DFT results

| Formula | Symmetry | Case | Theory | Remark | Result |
|---|---|---|---|---|---|
| Ta-site Ru in amorphous Ru$_{50}$Ta$_{50}$ | - | averaged over sites | DFT-r2SCAN | not checked against measurements; a learned potential made the glass; only 1 site gave a value; sites were chosen for an easy hop of the host's atom | migration barrier into a neighboring Ta vacancy 1.44 eV |
| gaseous W(OH) | - | name: hydroxotungsten | r2SCAN-D4//ωB97X-D3(BJ) | not checked against measurements; a ground state's spin is unsure; this method's vertical and adiabatic electronic energies are in an impossible order, so at least one is poor | AEA 1.01 eV |
| tetragonal perovskite BaTiO$_{3}$ | - | K at an interstitial site | DFT-r2SCAN | the perfect host is probably unstable at 0 K | shortest K–O bond length, q = +1 2.23 Å |
| near-interfacial H_i defect in an a-La$_{2}$O$_{3}$/a-SiO$_{2}$ stack | - | depth of 3.5 Å in amorphous SiO$_{2}$ from interface 2, 1 O neighbor(s) in charge state +1, 1 Si neighbor(s) in charge state -1 | HISS | one site in one model; not converged with the cell's size; its depth differs with its charge; the same calculation in HSE06 missed its lab check | effective correlation energy U_eff at charge state 0 -4.20 eV |
| aqueous cleavage of the Si-O bond of Si(OPO(OH)2)(OSiH3)2-OSiH3 (a cluster model of SiO2) by HF2⁻ | - | associative attack at 1 molar etchant, with 3 more water molecules included explicitly | ωB97M-V/SMD//B3LYP-D4 | this method missed its lab check | Gibbs free energy at 25 °C of adduct intermediate Int1 referenced to the infinitely separated reactants -6.2 kJ mol⁻¹ |
| amorphous La$_{2}$Si$_{2}$O$_{7}$ network | - | one Ar atom, transition-state structure in one cell's limiting constriction, whose centre lies 1.72 Å from the nearest atom of the undistorted network, shortest contact 2.69 Å from guest Ar to host O | r2SCAN+rVV10 | a learned potential made the glass; bonds of the glass change; what the saddle joins is unconfirmed; the top is approximate, as no saddle converged | net atomic charge on Ar (Bader) -0.02 e; max. atomic displ. (host atoms) 1.48 Å; strain energy of the glass network 2.02 eV |
| regular Al–O bond near the a-Al$_{2}$O$_{3}$/SnO(001) interface | - | 0.4 Å into the amorphous Al2O3 from interface 1, total charge 0, reaction: Al-O + H2O → Al-OH + H-O | RPBE + transition-state theory with a kT/h prefactor | one path at one site in one model; may include a change elsewhere in the stack; not checked against measurements | lg(k$_{f}$/s⁻¹), ZPE-corrected, at 125 °C 9.5; lg(k$_{f}$/s⁻¹), ZPE-corrected, at 400 °C 11.1; log10 of the ZPE-corrected reverse rate constant in s⁻¹ at 125 °C 9.1; log10 of the ZPE-corrected reverse rate constant in s⁻¹ at 400 °C 10.9 |
| aqueous In-N scission with OH⁻ as the etching species (In(NH$_{2}$)$_{2}$(NH$_{3}$)-NHIn(NH$_{2}$)$_{2}$(NH$_{3}$) cluster for InN) | - | hydrolysis in 1 M etchant with 3 extra explicit solvent waters | LC-ωPBE-D3(BJ)/SMD//B3LYP-D4 | this method missed its lab check; the change with temperature is unreliable; the metal has fewer neighbors than in many solids, so may react far more easily than its film; the metal may hold too few waters; ωB97M-V's barriers on metals are below measured ones; forms with a further bridge, which can be much lower, were left out | per-bond log10 TST rate (rate in s⁻¹) for 1 M etchant at T = 80 °C 6.1 |
| dissociation of adsorbed SiHCl$_{3}$ into adsorbed SiHCl$_{2}$ and Cl on the Si-terminated C54-TiSi$_{2}$(111) surface precovered with 8.8 CH$_{3}$/nm² | - | 1.36 nm² surface supercell | harmonic transition-state theory on r2SCAN+rVV10//rev-vdW-DF2 | the same calculation in rev-vdW-DF2 missed its lab check on clean surfaces' barriers; the surface itself rearranges; the layer rearranges into a higher form than its reference, and a lower one may exist; may include a further rebuilding of the surface; a lower path may have been missed; may be too fast, as any rise to the separated fragments isn't counted | log10(k$_{f}$/s⁻¹) at 200 °C -12.7; log10(k$_{f}$/s⁻¹) at 300 °C -8.4; log10(k$_{f}$/s⁻¹) at 400 °C -5.3; log10 of the unblocked reaction probability per gas-surface encounter at 300 °C (no blocking by the layer) -21.3 |
| bare cubic TaN(100), distorted | - | As atom (bonded to 3 H, and to Ta of the surface) of intact adsorbed AsH3, coverage 0.65 per nm² | r2SCAN+rVV10 | the thin slab distorts; the surface is metastable, as it has a lower form; at best metastable, as a reacted form is lower | arsenic–hydrogen bond length 1.51 Å; arsenic–tantalum bond distance to the surface 2.71 Å; height relative to the topmost heavy atom of the surface before adsorption 2.1 Å |
| monoclinic HfO$_{2}$ | No. 14 | complex of a N dopant on an O site and a S dopant on an O site, charge +1, at a 3-fold site of O, C1 symmetry, atom: the defect's N, with 1 S, 3 Hf and 1 O as neighbours | DFT-r2SCAN | - | largest eigenvalue of the on-site force-constant matrix (all other atoms held fixed) 31.6 eV/Å²; on-site force constant along the intermediate principal axis (all other atoms fixed) 18.0 eV/Å²; smallest eigenvalue of the on-site force-constant matrix with all other atoms held fixed 10.5 eV/Å² |
| bare Al(111) surface | - | band of the Al-C stretch of CH3 bonded to Al (one mode per cell) at the reacting site after the step SiMe3* → SiMe2* + Me* (earlier: SiMe3(NMe2) dissociates at its bond to NMe2), 1.1 nm² supercell | DFT-PBEsol | such values missed their lab check in r2SCAN+rVV10; the product may have lower forms | vibrational frequency in the harmonic approximation 584 cm^-1 |
| wurtzite AlN | P63mc | Ta on Al's site, charge +1, spin 1/2, about Cs symmetry, nucleus: Al with 4 N at 1.86 to 1.90 Å, 3.2 Å from the atom with the most spin, mean of 2 alike | r2SCAN on HSE06 geometries | the isotropic part lacks core polarization | isotropic hyperfine parameter a for ²⁷Al 24.4 MHz; ²⁷Al dipolar hyperfine coupling b (A$_{∥}$ = a$_{iso}$ + 2b) 1.78 MHz |
| pristine Rh(111) | - | W atom (in Cl4W; bonded to 4 Cl, and to 3 Rh of the surface) of the adsorbed product of the step WCl5 → WCl4* + Cl*, adsorbed at an areal density of 1.01/nm² | RPBE ΔSCF on r2SCAN+rVV10 geometries | not checked against measurements; the product may have lower forms; less sure for a transition metal in a compound | XPS chemical shift of W 4f7/2 vs. W bonded to 6 F in WF$_{6}$(g) (adsorbate-free surface work function added) -7.77 eV |
| cubic Ag | No. 225 | under uniaxial tension along [211], all other stress components relaxed | DFT-r2SCAN | past the first instability in r2SCAN | minimum eigenvalue of the acoustic tensor at 10% tensile strain -3.2 GPa; minimum eigenvalue of the acoustic tensor at 15% tensile strain -8.9 GPa |
| cubic HfN | No. 225 | freestanding 1.8 nm thick membrane with (100) surface orientation, made, 8-monolayer film, J ∥ [001], 300 K | RPBE on rescaled r2SCAN geometries | not checked against measurements | width-normalized ballistic conductance 20.7 G₀/nm; ballistic conductance per unit area 0.879 ×10¹⁵ S/m²; bulk-normalized ballistic conductance per area 0.843; electrical conductivity normalized to the bulk value for the same constant relaxation time 0.753 |
| amorphous Ga-Zn-O with Ga:Zn = 1:5 | - | O atom (bonded to 4 Zn; 3.32 Å from the defect) at interstitial H (charge -1; as H on metal; nearest metals Zn at 1.6 Å, Zn at 1.7 Å, Zn at 2.7 Å, Zn at 2.9 Å and Zn at 3.0 Å) | LAK on r2SCAN geometries | such values missed their lab check; a learned potential made the glass; usually not the lowest form at this charge; includes a lasting rearrangement of the glass; the sign means little, as η is near 1 | oxygen-17 quadrupolar coupling C_Q 2.38 MHz |
| the gas-phase silylation Ru(acac)2(CO)2 + SiH2Cl2 → Ru(SiHCl2)(acac)(CO)2 + Hacac | - | Hacac: acetylacetone (enol), acac: acetylacetonate | transition-state theory with Eckart tunneling on PW6B95-D3(BJ)//ωB97X-D3(BJ) | not checked against measurements; part of the path wasn't followed, so the barrier may be higher | common logarithm of the high-pressure limiting rate coefficient in cm³ molecule⁻¹ s⁻¹ at 100 °C -27.4; common logarithm of the high-pressure limiting rate coefficient in cm³ molecule⁻¹ s⁻¹ at 200 °C -24.9; common logarithm of the high-pressure limiting rate coefficient in cm³ molecule⁻¹ s⁻¹ at 300 °C -23.2; common logarithm of the high-pressure limiting rate coefficient in cm³ molecule⁻¹ s⁻¹ at 400 °C -22.0 |
| bare MgO(100) | - | reaction MgCl2(NMe3)* + NMe3(g) → MgCl2(NMe3)2* at a top Mg atom (originally bonded to 5 O), 1.41 nm² cell | RPBE//r2SCAN+rVV10 | not checked against measurements; a state may be metastable | reaction energy of the ligand's uptake 0.36 eV |
| amorphous Ga-Zn-O with Ga:Zn = 1:2 | - | Zn atom (bonded to 3 O; to 4 O without the defect; 2.12 Å from the defect) at an O vacancy (charge +2; the missing O was bonded to 1 Ga and 2 Zn; nearest metals Zn at 2.1 Å, Zn at 2.1 Å, Ga at 2.5 Å, Zn at 2.9 Å and Zn at 3.3 Å) | DFT-r2SCAN | not checked against measurements; a learned potential made the glass; includes a lasting rearrangement of the glass; without the cell's charged background, about 0.2 eV higher per unit of positive charge; with the core hole its sign may differ | Zn 1s binding energy shift without final-state effects, relative to the Zn average in the defect-free film 0.82 eV; initial-state ΔBE(Zn 1s) vs. the same atom without the defect 1.04 eV |
| interstitial Zn in amorphous SiOCN containing 11% H | - | ground-state site in each structural model, averaged over models | DD-PBE0 on r2SCAN geometries | not checked against measurements; the glass is a bond-switching model | (+2/0) transition level above the valence band 2.66 eV |
| 3C-SiC | - | W dopant on a Si site, 3C polytype, charge 0, spin 1, about Td symmetry, nucleus: C with 4 Si at 1.89 Å, 3.61 Å from the atom with the most spin, mean of 12 alike | r2SCAN on HSE06 geometries | in a test radical the isotropic part was over 25% off the all-electron value | ¹³C Fermi contact term a -0.33 MHz; b(¹³C) (where A∥ = a + 2b) 0.35 MHz |
| bixbyite Y$_{2}$O$_{3}$ | - | Y vacancy, at the Y site with 6 O neighbors (average distance 2.28 Å), spin moment 0 μB in the -1 charge state and 1 μB in the -2 charge state, with the -2 charge state in a metastable structure | DFT-HSE06 | one charge is never the lowest (negative U); a lower electronic state was found; one vibration describes it poorly; the host also self-traps holes; such barriers missed their lab check, and real ones can be far lower | classical activation energy for hole capture at charge -2, from the CC diagram 0.26 eV |
| loss of one H atom from adsorbed CH$_{2}$NH to the Al/Ru-terminated RuAl(110) surface, leaving CHNH* and H* | - | - | harmonic transition-state theory on rev-vdW-DF2 | this method missed its lab check on barriers | log10(k$_{f}$/s⁻¹) at 200 °C 13.0; log10(k$_{f}$/s⁻¹) at 300 °C 13.1; log10(k$_{f}$/s⁻¹) at 400 °C 13.1; log10 k$_{b}$ (s⁻¹ per site, unit coverages) at 300 °C 7.6; log10 of the reaction probability per gas-surface collision at 300 °C 0.0 |
| amorphous Ga-Zn-O with Ga:Zn = 2:1 | - | Ga atom (neighbours O at 1.80, 1.87 and 1.90 Å; H at 1.60 Å; nearest metal Ga at 2.83 Å; 1.6 Å from the defect) at an O vacancy holding one H (charge +1; as H on metal; the missing O was bonded to 2 Ga and 2 Zn; nearest metals Ga at 1.7 Å, Ga at 2.2 Å, Zn at 2.5 Å, Zn at 2.5 Å and Zn at 2.9 Å) | LAK ΔSCF on r2SCAN geometries | not checked against measurements; a learned potential made the glass; without the cell's charged background, about 0.2 eV higher per unit of positive charge | XPS chemical shift ΔE$_{b}$ of the Ga 2p level relative to its mean in the defect-free film 0.14 eV |
| elementary step CO$_{2}$* → CO* + O* on Si-terminated WSi$_{2}$(112) (tetragonal phase) at an initial O* coverage of 12.9 nm⁻² | - | 1.24 nm² surface supercell | harmonic transition-state theory on r2SCAN+rVV10//rev-vdW-DF2 | the same calculation in rev-vdW-DF2 missed its lab check on clean surfaces' barriers; the surface itself rearranges; the layer rearranges into a higher form than its reference, and a lower one may exist; may include a further rebuilding of the surface | log10(k$_{f}$/s⁻¹) at 200 °C 0.2; log10(k$_{f}$/s⁻¹) at 300 °C 2.6; log10(k$_{f}$/s⁻¹) at 400 °C 4.2; log10 k$_{b}$ (s⁻¹ per site, unit coverages) at 300 °C -3.5; log10 of the unblocked reaction probability per gas-surface encounter at 300 °C (no blocking by the layer) -4.4 |
| interstitial C near the interface of nitrided SiO2 on the polar faces of 4H-SiC | - | 2.2 Å into the amorphous SiO2 from interface 2, the C face, (000-1), of 4H-SiC against nitrided SiO2, bonded to 1 O + 1 Si at charge +2, bonded to 1 O + 2 Si at charge -2 | HISS | one site in one model; includes a wider rearrangement of the stack; its rebonding leaves an atom further out short of a bond; the defect moves or rebonds away from this site; not converged with the cell's size; the same calculation in HSE06 missed its lab check | Fermi level above the 4H-SiC VBM at which charge states 0 and -2 have equal formation energy 3.64 eV |
| tetragonal TiAl$_{3}$(101) surface | No. 139 | D0_22 structure, 17.4 Å slab relaxed in a 1×1 surface cell, cleaved between planes 0.87 Å apart, Al-terminated on both sides, one face, outermost Al atom | DFT-r2SCAN | r2SCAN probably overstates the clean faces' magnetism | perpendicular relaxation δz with respect to the bulk site (positive outwards, minimum of 2 distinct values) -0.15 Å; outward relaxation from the bulk-terminated position, larger of 2 distinct values -0.07 Å; parallel (in-plane) displacement relative to the bulk-terminated site, smallest of its 2 distinct values 0.06 Å; lateral displacement from the bulk site, the higher of its 2 distinct values 0.40 Å; QTAIM charge (lower of the 2 different values it takes) -0.42 e; q$_{Bader}$ (higher of 2 distinct values) -0.38 e |
| wurtzite GaN | No. 186 | complex of a Mn dopant on a Ga site and a Ga vacancy, charge -2, spin 3/2, about Cs symmetry, nucleus: Ga with 4 N at 1.92 to 1.96 Å, 3.17 Å from the atom with the most spin, mean of 2 alike | DFT-HSE06 | may be spin-contaminated; the isotropic part lacks core polarization | A$_{iso}$(⁶⁹Ga) 48.7 MHz; dipolar hyperfine coupling T(⁶⁹Ga) (A∥ = A$_{iso}$ + 2T) 2.23 MHz |
| interstitial H at the Σ5 (310)[001] symmetric tilt grain boundary in diamond-cubic Si | - | most stable site, charge 0, one solute atom per 0.94 nm² | DFT-r2SCAN | - | shortest H-Si distance from the solute 1.61 Å; Q$_{Bader}$(H solute) -0.63 e; m$_{Hirshfeld}$ of the H solute 0.02 Bohr magnetons; V$_{Vor}$(H solute) 19.0 Å³ |
| amorphous form of Ga$_{2}$O$_{3}$ | - | Ga atom (bonded to 5 O; 3.57 Å from the defect) at an O vacancy with one H 3.0 Å away (charge -1; as H on metal; the missing O was bonded to 3 Ga; the metals nearest to the vacant site are Ga at 1.5 Å, Ga at 1.8 Å, Ga at 2.3 Å, Ga at 3.2 Å and Ga at 3.5 Å) | DFT-r2SCAN | not checked against measurements; a learned potential made the glass; metals trap two of the electrons; without the cell's charged background, about 0.2 eV higher per unit of positive charge; with the core hole its sign may differ | Ga 1s binding energy shift without final-state effects, relative to the Ga average in the defect-free film -0.51 eV; initial-state ΔBE(Ga 1s) vs. the same atom without the defect 0.17 eV |
| the reaction AlHI* → AlH* + I* on Al/Ir-terminated IrAl(110) | - | - | harmonic transition-state theory on r2SCAN+rVV10//rev-vdW-DF2 | the same calculation in rev-vdW-DF2 missed its lab check on barriers; a bond is so stretched that an adsorbate may be little more than its pieces | log10(k$_{f}$/s⁻¹) at 200 °C 4.1; log10(k$_{f}$/s⁻¹) at 300 °C 5.5; log10(k$_{f}$/s⁻¹) at 400 °C 6.5 |